SiO2-covered Si(110) capped with HfO2, Si dangling bond (backed by three Si, a centre of the Pb family) near the interface, at a depth of 0.6 Å in Si, measured from interface 4 between its lower (110) face and SiO2 | r2SCAN (remark: one site in one model; the same calculation in HSE06 failed its lab check) | (0/-1) charge transition level above the Si VBM 0.65 eV
an O vacancy with added H near the interface of Si4O5N2 on Si(001), 0.6 Å into the Si from interface 2 | HISS (remark: one site in one model; the same calculation in HSE06 missed its lab check) | (0/-1) charge transition level above the Si VBM 1.36 eV